Simulation summary

monoclinic aluminum niobate [C2/m], (100) slab, 17.4 Å thick layer
functional: SevenNet-0 (machine-learned potential)
surface energy σ: 1.31 J m⁻²